Computed values

* orthorhombic NiGe, at a pressure of 3 GPa: PBEsol+SOC DOS near E$_{F}$ (about ±0.2 eV) 0.286 states/eV per atom